Computed values

According to RPBE, P substituting for Cu at the (211) twin boundary in θ-CuAl2 (1.36 solute atoms/nm²) (remark: not checked against measurements; may include another fault beside the boundary) has a segregation energy from the same sort of site in bulk CuAl2 (negative if bound) (most stable site) of -0.21 eV.